Compound; Space group; Theory; Static dielectric constant
rhombohedral zinc tin sulfide ZnSnS3; R-3; DFT-r2SCAN; 11.4